Computed values

Ti2NiAl3, (10-10) slab, slab thickness of about 9 Å, indexed in the ordered cell, Al atoms nearest the surface replaced with Si by r2SCAN (remark: doubtful) -> work function 4.0 eV
Ca3Ir2B (No. 15), (100) facet, 9.0 Å thick film by r2SCAN -> work function 3.1 eV
Hf2Ta3, (001) slab, thickness ≈ 9 Å, indexed as {433} in the underlying cubic cell by vdW-DF2 -> work function 3.2 eV
RuCo4Ni3 (No. 25), (110) facet, 4.1 Å thick film by PBEsol -> work function 5.1 eV